Computed values

According to r2SCAN, the (110) Pt3Pd2 surface [I4/mmm] (7.8 Å thick film) has a density of states within about 0.2 eV of the Fermi level of 1.626 states/eV per atom.
According to rMS-RPBEl, the (0001) Mn2Ga2Si surface [P-3m1] (10.0 Å thick film) has a density of states within about 0.2 eV of the Fermi level of 0.520 states/eV per atom, a spin polarisation near the Fermi level of -44.94 % and a largest spin moment on one atom of 3.317 μB.
At the r2SCAN level, Mn2FeAs [F-43m] (remark: doubtful) shows a density of states within about 0.2 eV of the Fermi level of 0.433 states/eV per atom, a mean Fermi velocity of 2.742 10⁵ m/s, a spin polarisation near the Fermi level of 98.07 % and a largest spin moment on one atom of 3.004 μB.
At the HSEsol level, the (100) surface of Ti2RuCoSi2 [Pmn21] (5.7 Å film) shows a density of states within about 0.2 eV of the Fermi level of 0.309 states/eV per atom.
At the r2SCAN level, the (100) CaZn2GaAl surface [I-4m2] (8.1 Å thick film) (remark: doubtful) shows a density of states within about 0.2 eV of the Fermi level of 0.388 states/eV per atom.
At the LDA level, the (110) Ta2NbRu2Cu surface [P4mm] (4.3 Å thick film) shows a density of states within about 0.2 eV of the Fermi level of 1.074 states/eV per atom.
At the PBEsol level, Sr3RuC4 [C2/m] shows a density of states within about 0.2 eV of the Fermi level of 0.152 states/eV per atom, a shear modulus (Hill average) of 25.66 GPa, a Young's modulus (Hill average) of 67.88 GPa, a Poisson's ratio (Hill average) of 0.323, a longitudinal speed of sound in a polycrystal of 4.541 km/s and a transverse speed of sound in a polycrystal of 2.324 km/s.
At the rVV10 level, a sheet of CoTeI [Pmmn] (2 layers) shows a density of states within about 0.2 eV of the Fermi level of 0.494 states/eV per atom.
According to PBEsol, the (100) Fe2Co2Al7 surface [C2/m] (8.9 Å thick film) has a density of states within about 0.2 eV of the Fermi level of 0.526 states/eV per atom and a largest spin moment on one atom of 2.630 μB.
According to r2SCAN+SOC, the (001) surface of MoSi2 [Pnma] (12.5 Å film) has a density of states within about 0.2 eV of the Fermi level of 0.184 states/eV per atom.
At the r2SCAN+rVV10+SOC level, ZrAuZn2 [F-43m] shows a density of states within about 0.2 eV of the Fermi level of 0.332 states/eV per atom and a mean Fermi velocity of 6.703 10⁵ m/s.
At the WC level, a (100)-oriented film of Rh3Sn4 (around 12 angstroms thick, outermost rhodium swapped out for nickel) shows a density of states within about 0.2 eV of the Fermi level of 0.578 states/eV per atom.
According to rVV10, a 2D sheet of WSnS2Se2 [Cm] (layer number N = 1) has a density of states within about 0.2 eV of the Fermi level of 0.326 states/eV per atom.
According to PBEsol, the (100) surface of Ti2NbGe2 [P4/mbm] (6.8 Å film) has a density of states within about 0.2 eV of the Fermi level of 1.077 states/eV per atom.
According to PBEsol, the (110) Sc5GaTe4 surface [I4/m] (12.9 Å thick film) has a density of states within about 0.2 eV of the Fermi level of 0.515 states/eV per atom.
At the PBEsol level, the (11-20) surface of Hf3NbC2Si2 [P3m1] (6.4 Å film) shows a density of states within about 0.2 eV of the Fermi level of 0.580 states/eV per atom.
According to HSE06, the (001) surface of Mg2Pd2Ga3 [C2/m] (6.2 Å film) has a density of states within about 0.2 eV of the Fermi level of 0.706 states/eV per atom.
At the HSE06 level, a (10-10)-oriented film of La3IrNi2Zn3 (around 12 Å in thickness, indices relative to the ordered structure's axes) shows a density of states within about 0.2 eV of the Fermi level of 0.574 states/eV per atom.
At the r2SCAN level, the (100) Pd7BiTe2 surface [I4/mmm] (4.3 Å thick film) shows a density of states within about 0.2 eV of the Fermi level of 0.469 states/eV per atom.
At the LDA level, the (001) surface of Ta4NbC4 [I4/m] (4.4 Å film) shows a density of states within about 0.2 eV of the Fermi level of 0.502 states/eV per atom.
According to PBEsol, the (110) Au2AgZn surface [P4/mmm] (6.3 Å thick film) (remark: doubtful) has a density of states within about 0.2 eV of the Fermi level of 0.283 states/eV per atom.
At the WC level, a (101)-oriented film of BaCo2N2 (roughly 8 angstroms thick, using the ordered phase's crystallographic axes, outermost cobalt atoms replaced by zinc) shows a density of states within about 0.2 eV of the Fermi level of 0.392 states/eV per atom, a spin polarisation near the Fermi level of -7.78 % and a largest spin moment on one atom of 0.157 μB.
At the r2SCAN+SOC level, the (110) surface of HfCu2In [Fm-3m] (4.5 Å film) shows a density of states within about 0.2 eV of the Fermi level of 0.695 states/eV per atom.
At the HSE06 level, the (100) Sr2Au2Al surface [Fdd2] (10.8 Å thick film) shows a density of states within about 0.2 eV of the Fermi level of 0.383 states/eV per atom.